| crystal | space group | case | functional | result |
|---|---|---|---|---|
| tetragonal MnFeAl2 | P4/mmm, #123 | under uniaxial strain of -1.5% in the [100] direction | PET-OMat-S (machine-learned potential) | E_strain 1.491 meV/atom; σ (uniaxial, tension positive) -2.563 GPa |
| orthorhombic Li2Ag2Sn2Sb3As | Fmm2, #42 | under biaxial strain of -2.4% in the (100) plane, other dimensions fixed | PBE | E_strain 10.21 meV/atom; average in-plane normal stress (+ tensile, − compressive) -2.601 GPa |